DFT results

Compound & Space group & Method & Remark & Result \\
\hline
tungsten(IV) selenide (WSe2) & #187 & r2SCAN with spin–orbit coupling & The undoped crystal's own electrons and holes change the coefficient by 10 μV/K or more up to 10¹⁸ per cm³ at 900 K, and the second set's often at heavier doping and lower temperature too. Those values hang on the gap, and on giving electrons and holes the same relaxation time. r2SCAN usually makes a gap too narrow. HSE06 gives these bands a gap of 1.46 eV & undoped Seebeck coefficient (c, 600 K) -709 μV/K; undoped Seebeck coefficient (c, 900 K) -500 μV/K \\
thorium diarsenide (ThAs2) & #62 & HSE06 with spin–orbit coupling & - & undoped Seebeck coefficient (a, 600 K) 7 μV/K \\
NiSi64 & P-43m & r2SCAN with spin–orbit coupling & The undoped crystal's own electrons and holes change the coefficient by 10 μV/K or more up to 10¹⁸ per cm³ at 600 K and up to 10¹⁹ at 900 K, and the second set's often at heavier doping and lower temperature too. Those values, of which some even have their sign reversed, hang on the gap, and on giving electrons and holes the same relaxation time & undoped Seebeck coefficient (300 K) 4 μV/K; undoped Seebeck coefficient (600 K) -13 μV/K; undoped Seebeck coefficient (900 K) -58 μV/K \\
Ba6Te5Se & C2/m & HSE06 with spin–orbit coupling & - & undoped Seebeck coefficient (900 K) -359 μV/K \\
BiGaS3 & Ama2 & HSE06 with spin–orbit coupling & - & undoped Seebeck coefficient (900 K) -364 μV/K \\
Ba3AlP3 & Cmce & HSE06 with spin–orbit coupling & - & undoped Seebeck coefficient (a, 600 K) -858 μV/K; undoped Seebeck coefficient (b, 600 K) 206 μV/K; undoped Seebeck coefficient (b, 900 K) 3 μV/K; undoped Seebeck coefficient (c, 600 K) -409 μV/K \\
BiInWO6 & #163 & r2SCAN with spin–orbit coupling & - & undoped Seebeck coefficient (a, 900 K) 18 μV/K \\
Bi4As2S3 & #164 & r2SCAN with spin–orbit coupling & The undoped crystal's own electrons and holes change the coefficient by 10 μV/K or more up to 10¹⁹ per cm³ at 300 K, up to 10²⁰ at 600 K and up to 10²⁰ at 900 K, and the second set's often at heavier doping and lower temperature too. Those values hang on the gap, and on giving electrons and holes the same relaxation time. r2SCAN usually makes a gap too narrow. HSE06 gives these bands a gap of 0.10 eV & undoped Seebeck coefficient (600 K) 45 μV/K; undoped Seebeck coefficient (900 K) 28 μV/K \\